{"compound": "GaTi₂SiN₅", "space_group": "P2₁/c", "method": "r²SCAN", "mean atomic volume [A^3/atom]": 11}
{"compound": "Ca2Fe2TaN5", "space_group": "P-421m", "method": "r²SCAN", "largest atomic magnetic moment [Bohr magnetons]": 2.10, "saturation magnetization [T]": 0.00, "magnetic energy difference ΔE = E_other − EFM (lowest-energy other order) [meV per magnetic atom]": -115}